Computed values

V2Mn3Fe4AlSi2 [P-3m1] by r2SCAN => magnetic moment 0.00 μB per atom
NaLiCa4Sb2O2 [P-4m2] by r2SCAN+rVV10 => magnetic moment 0.00 μB per atom